With B3LYP-D4/C-PCM, we obtain for the aqueous cleavage of the Si-Si bond of Si(OH)F-Si on an edge of a ten-atom cage cut from silicon and capped with H, as on a (100) face (a cluster model of silicon) by water (helped by NH3) (3 further explicit waters, etchant at 1 mol/L, associative path) (remark: this method missed its lab check) a Gibbs free energy increase at 25 °C between the two points that define the ωB97M-V barrier of 52.2 kJ/mol.

With B3LYP-D4/C-PCM, we obtain for the aqueous cleavage of the Si-O bond of Si(OSiH3)2(OH)-OH (a cluster model of SiO2) by water (3 further explicit waters, in pure water, associative path) (remark: this method missed its lab check) a Gibbs free energy increase at 25 °C between the two points that define the ωB97M-V barrier of 93.1 kJ/mol.

Calculations on the aqueous oxidation of the Si-Si bond of SiH(OSiH3)(SiH3)-SiH3 (a cluster model of silicon's native oxide) by peracetic acid with HF (3 further explicit waters, etchant at 1 mol/L, its parts already together, multistep oxidation) with B3LYP-D4/C-PCM (remark: this method missed its lab check) yield a Gibbs free energy increase at 25 °C between the two points that define the ωB97M-V barrier of 86.5 kJ/mol.

With B3LYP-D4/C-PCM, we obtain for the aqueous cleavage of the Si-H bond of Si-H at a corner of a ten-atom cage cut from silicon and capped with H, as on a (111) face (a cluster model of silicon) by F⁻ with NH4⁺ (1 M pre-complexed etchant, +3 explicit H2O, associative route) (remark: this method missed its lab check) a Gibbs free energy increase at 25 °C between the two points that define the ωB97M-V barrier of 153.1 kJ/mol.

With B3LYP-D4/C-PCM, we obtain for the Si(CH2OH)(OH)2-OSiH3 cluster (modelling a low-k film or a silane monolayer) undergoing Si-O bond cleavage by OH⁻ in water (associative pathway, 3 additional explicit waters, etchant concentration 1 mol/L) (remark: this method missed its lab check) a Gibbs free energy increase at 25 °C between the two points that define the ωB97M-V barrier of 64.1 kJ/mol.

With B3LYP-D4/C-PCM, we obtain for Si-O bond scission in SiF3-OHf(OH)3 (Hf silicate cluster model) by aqueous F⁻ (associative pathway, 3 additional explicit waters, etchant concentration 1 mol/L) (remark: this method missed its lab check; the metal has fewer neighbors than in many solids, so may react far more easily than its film; the metal may hold too few waters; forms with a further bridge, which can be much lower, were left out) a Gibbs free energy increase at 25 °C between the two points that define the ωB97M-V barrier of 39.0 kJ/mol.

Calculations on the aqueous cleavage of the Si-O bond of Si(CH3)2-O in the ring Si(CH3)2O(SiH2O)3 (a cluster model of a low-k organosilicate) by water (neat H₂O, direct path not via an adduct, 3 added explicit H₂O) with B3LYP-D4/C-PCM (remark: this method missed its lab check) yield a Gibbs free energy increase at 25 °C between the two points that define the ωB97M-V barrier of 139.0 kJ/mol.

With B3LYP-D4/C-PCM, we obtain for the aqueous oxidation of the Si-Si bond of SiF3-SiH2SiH3 (a cluster model of silicon) by peracetic acid (3 further explicit waters, etchant at 1 mol/L, multistep oxidation) (remark: this method missed its lab check) a Gibbs free energy increase at 25 °C between the two points that define the ωB97M-V barrier of 31.6 kJ/mol.

With B3LYP-D4/C-PCM, we obtain for Si-O bond cleavage in SiF3-OH by H3PO4 in aqueous solution (associative pathway, 3 additional explicit waters, etchant concentration 1 mol/L) (remark: this method missed its lab check; rough, as its top isn't a saddle) a Gibbs free energy increase at 25 °C between the two points that define the ωB97M-V barrier of 25.1 kJ/mol.

Calculations on F⁻-induced Ge–Si bond scission in the SiGe model cluster GeH2F-SiH3 in water (direct mechanism with no adduct intermediate, 3 additional explicit waters, etchant concentration 1 mol/L) with B3LYP-D4/C-PCM (remark: this method missed its lab check; ωB97M-V's barriers for Ge and SiGe are far above those from measured etch rates) yield a Gibbs free energy increase at 25 °C between the two points that define the ωB97M-V barrier of 167.6 kJ/mol.

Calculations on the aqueous cleavage of the Si-N bond of Si(CH3)(OH)2-NHSiH3 (a cluster model of SiCN) by F⁻ with NH4⁺ (3 further explicit waters, etchant at 1 mol/L, its parts already together, associative path) with B3LYP-D4/C-PCM (remark: this method missed its lab check; ωB97M-V's Si-N barriers are far below those from measured etch rates) yield a Gibbs free energy increase at 25 °C between the two points that define the ωB97M-V barrier of 75.8 kJ/mol.

Calculations on aqueous cleavage of the Hf-O bond in Hf(OH)3-OY(OH)2(H2O) (cluster model of doped or mixed HfO2) by HF with H3O⁺ (1 M pre-complexed etchant, +3 explicit H2O, new metal-ligand bond forms first) with B3LYP-D4/C-PCM (remark: this method missed its lab check; the metal has fewer neighbors than in many solids, so may react far more easily than its film; the metal may hold too few waters; ωB97M-V's barriers on metals are below measured ones; forms with a further bridge, which can be much lower, were left out) yield a Gibbs free energy increase at 25 °C between the two points that define the ωB97M-V barrier of 27.7 kJ/mol.

Calculations on the aqueous cleavage of the Hf-O bond of Hf(OH)3-OZr(OH)3 (a cluster model of doped or mixed HfO2) by acid hydrolysis with H3O⁺ (reactants plus 3 explicit H2O, etchant conc. 1 M, hydrolysis route) with B3LYP-D4/C-PCM (remark: this method missed its lab check; a lower path may exist; the metal has fewer neighbors than in many solids, so may react far more easily than its film; the metal may hold too few waters; ωB97M-V's barriers on metals are below measured ones; forms with a further bridge, which can be much lower, were left out) yield a Gibbs free energy increase at 25 °C between the two points that define the ωB97M-V barrier of 53.4 kJ/mol.

With B3LYP-D4/C-PCM, we obtain for Si-O cleavage by aqueous acetic acid in a SiF3-OSiH3 cluster representing SiO2 (associative pathway, 3 additional explicit waters, etchant concentration 1 mol/L) (remark: this method missed its lab check) a Gibbs free energy increase at 25 °C between the two points that define the ωB97M-V barrier of 60.0 kJ/mol.

Calculations on neutral In–P bond hydrolysis in In(OH)2(H2O)–PH2 (InP cluster model) in water (no added explicit water, 1 mol L⁻¹ etchant, hydrolytic cleavage path) with B3LYP-D4/C-PCM (remark: this method missed its lab check; the metal has fewer neighbors than in many solids, so may react far more easily than its film; the metal may hold too few waters; ωB97M-V's barriers on metals are below measured ones) yield a Gibbs free energy increase at 25 °C between the two points that define the ωB97M-V barrier of 97.0 kJ/mol.

Calculations on Al-P bond breaking by HBr(aq) in AlP modeled as an Al(OH)2(H2O)-PH2 cluster (1 M pre-complexed etchant, +3 explicit H2O, new metal-ligand bond forms first) with B3LYP-D4/C-PCM (remark: this method missed its lab check; the metal has fewer neighbors than in many solids, so may react far more easily than its film; the metal may hold too few waters; ωB97M-V's barriers on metals are below measured ones) yield a Gibbs free energy increase at 25 °C between the two points that define the ωB97M-V barrier of 34.0 kJ/mol.

With B3LYP-D4/C-PCM, we obtain for the aqueous cleavage of the Si-Cl bond of Si(SiH3)3-Cl (a cluster model of silicon after a halogen's etch) by water (4 further explicit waters, in pure water, associative path) (remark: this method missed its lab check) a Gibbs free energy increase at 25 °C between the two points that define the ωB97M-V barrier of 40.6 kJ/mol.

Calculations on the reaction of aqueous H2F3⁻ with the arsenic-doped oxide model cluster Si(OH)3-OAs(OH)2 that breaks the Si–O bond (associative pathway, 3 additional explicit waters, etchant concentration 1 mol/L) with B3LYP-D4/C-PCM (remark: this method missed its lab check) yield a Gibbs free energy increase at 25 °C between the two points that define the ωB97M-V barrier of 51.3 kJ/mol.

Calculations on the aqueous cleavage of the Si-N bond of Si(OPO(OH)2)(OH)2-NHSiH3 (a cluster model of nitride in phosphoric acid) by H2F3⁻ (associative pathway, 3 additional explicit waters, etchant concentration 1 mol/L) with B3LYP-D4/C-PCM (remark: this method missed its lab check; ωB97M-V's Si-N barriers are far below those from measured etch rates) yield a Gibbs free energy increase at 25 °C between the two points that define the ωB97M-V barrier of 30.9 kJ/mol.

Calculations on aqueous Ge–Si hydrolysis (cluster: GeH3-SiH3, model for: SiGe, reagent: H2O, assisting species: H3PO4) (direct mechanism with no adduct intermediate, 3 additional explicit waters, etchant concentration 1 mol/L) with B3LYP-D4/C-PCM (remark: this method missed its lab check; ωB97M-V's barriers for Ge and SiGe are far above those from measured etch rates) yield a Gibbs free energy increase at 25 °C between the two points that define the ωB97M-V barrier of 195.0 kJ/mol.

With B3LYP-D4/C-PCM, we obtain for the aqueous cleavage of the Si-O bond of Si(CH3)2F-OSiH3 (a cluster model of a low-k organosilicate) by water (3 further explicit waters, in pure water, associative path) (remark: this method missed its lab check) a Gibbs free energy increase at 25 °C between the two points that define the ωB97M-V barrier of 102.3 kJ/mol.

Calculations on aqueous-phase scission of the germanium–silicon bond in Ge(SiH3)(OH)F-SiH3 (a molecular model for SiGe) by the OH⁻ ion (associative pathway, 3 additional explicit waters, etchant concentration 1 mol/L) with B3LYP-D4/C-PCM (remark: this method missed its lab check; ωB97M-V's barriers for Ge and SiGe are far above those from measured etch rates) yield a Gibbs free energy increase at 25 °C between the two points that define the ωB97M-V barrier of 91.9 kJ/mol.

Calculations on aqueous-phase scission of the zirconium–oxygen bond in Zr(OH)2F-OZr(OH)3 (a molecular model for ZrO2) by H2O2 (whose oxygen–oxygen bond stays intact) (microsolvated by 3 extra waters, 1 mol/L etchant, metal binds the entering ligand first) with B3LYP-D4/C-PCM (remark: this method missed its lab check; the metal has fewer neighbors than in many solids, so may react far more easily than its film; the metal may hold too few waters; ωB97M-V's barriers on metals are below measured ones; forms with a further bridge, which can be much lower, were left out) yield a Gibbs free energy increase at 25 °C between the two points that define the ωB97M-V barrier of 41.6 kJ/mol.

Calculations on the aqueous cleavage of the Zr-O bond of Zr(OH)3-OZr(OH)3 (a cluster model of ZrO2) by H3PO4 (2 further explicit waters, etchant at 1 mol/L, a path on which the metal first binds the new group) with B3LYP-D4/C-PCM (remark: this method missed its lab check; another path, with a much lower barrier, may be taken instead; the metal has fewer neighbors than in many solids, so may react far more easily than its film; the metal may hold too few waters; ωB97M-V's barriers on metals are below measured ones; forms with a further bridge, which can be much lower, were left out) yield a Gibbs free energy increase at 25 °C between the two points that define the ωB97M-V barrier of 34.4 kJ/mol.

Calculations on the reaction of In(OH)2(H2O)–OIn(OH)2(H2O) (model compound for In2O3) with HF and the H3O⁺ ion that cleaves the In–O linkage in water (1 M pre-complexed etchant, +3 explicit H2O, new metal-ligand bond forms first) with B3LYP-D4/C-PCM (remark: this method missed its lab check; a structure keeps a stray imaginary mode; the metal has fewer neighbors than in many solids, so may react far more easily than its film; the metal may hold too few waters; ωB97M-V's barriers on metals are below measured ones; forms with a further bridge, which can be much lower, were left out) yield a Gibbs free energy increase at 25 °C between the two points that define the ωB97M-V barrier of 34.3 kJ/mol.

Calculations on the oxidative attack of Br2 on the In–N bond of the InCl2(H2O)–NH2 cluster model of InN in water (multistep oxidation in 1 M etchant with 3 extra explicit solvent waters) with B3LYP-D4/C-PCM (remark: this method missed its lab check; rough, as its top isn't a saddle; the metal has fewer neighbors than in many solids, so may react far more easily than its film; the metal may hold too few waters; ωB97M-V's barriers on metals are below measured ones) yield a Gibbs free energy increase at 25 °C between the two points that define the ωB97M-V barrier of 72.6 kJ/mol.

Calculations on the aqueous cleavage of the Ge-Ge bond of Ge(OH)2-Ge on an edge of a ten-atom cage cut from germanium and capped with H, as on a (100) face (a cluster model of germanium) by HF2⁻ (associative pathway, 3 additional explicit waters, etchant concentration 1 mol/L) with B3LYP-D4/C-PCM (remark: this method missed its lab check; ωB97M-V's barriers for Ge and SiGe are far above those from measured etch rates) yield a Gibbs free energy increase at 25 °C between the two points that define the ωB97M-V barrier of 121.5 kJ/mol.

With B3LYP-D4/C-PCM, we obtain for the aqueous cleavage of the Ti-N bond of Ti(NH2)3-NHTi(NH2)3 (a cluster model of a nitrogen-rich nitride of Ti) by H2O2 (keeping its O-O bond) (microsolvated by 3 extra waters, 1 mol/L etchant, metal binds the entering ligand first) (remark: this method missed its lab check; the metal has fewer neighbors than in many solids, so may react far more easily than its film; the metal may hold too few waters; ωB97M-V's barriers on metals are below measured ones; forms with a further bridge, which can be much lower, were left out) a Gibbs free energy increase at 25 °C between the two points that define the ωB97M-V barrier of 16.4 kJ/mol.

Calculations on the aqueous cleavage of the Ti-N bond of Ti(OH)3-NHTi(OH)3 (a cluster model of the oxidised surface of a nitride of Ti) by HF2⁻ (3 further explicit waters, etchant at 1 mol/L, a path on which the metal first binds the new group) with B3LYP-D4/C-PCM (remark: this method missed its lab check; the metal has fewer neighbors than in many solids, so may react far more easily than its film; the metal may hold too few waters; ωB97M-V's barriers on metals are below measured ones; forms with a further bridge, which can be much lower, were left out) yield a Gibbs free energy increase at 25 °C between the two points that define the ωB97M-V barrier of 13.4 kJ/mol.

With B3LYP-D4/C-PCM, we obtain for the reaction of neutral HF with SiF3-C2H5 in water that breaks the Si-C bond (cluster model of an as-made or post-plasma low-k film) (associative pathway, 3 additional explicit waters, etchant concentration 1 mol/L) (remark: this method missed its lab check) a Gibbs free energy increase at 25 °C between the two points that define the ωB97M-V barrier of 150.6 kJ/mol.

Calculations on the NH3-facilitated splitting of the Si–N linkage of Si(NH2)(OH)2-NH2 (a molecular model of silicon nitride) by water in aqueous media (associative pathway, 3 additional explicit waters, etchant concentration 1 mol/L) with B3LYP-D4/C-PCM (remark: this method missed its lab check; ωB97M-V's Si-N barriers are far below those from measured etch rates) yield a Gibbs free energy increase at 25 °C between the two points that define the ωB97M-V barrier of 51.9 kJ/mol.

With B3LYP-D4/C-PCM, we obtain for the aqueous cleavage of the Si-O bond of Si(CH3)2-O in the ring Si(CH3)2O(SiH2O)3 (a cluster model of a low-k organosilicate) by HF with H3O⁺ (1 M pre-complexed etchant, +3 explicit H2O, direct reaction, no adduct formed) (remark: this method missed its lab check) a Gibbs free energy increase at 25 °C between the two points that define the ωB97M-V barrier of 99.2 kJ/mol.